Simulation summary

r²SCAN gives rubidium silanide [P21/m] a compression modulus of 12 GPa.